Q: What does DFT (r2SCAN) give for monoclinic Rh7In3 [C2/m]?
A: The imaginary part of the interband dielectric function at 3 eV is 13 and the imaginary part of the interband dielectric function at 5 eV is 6.6.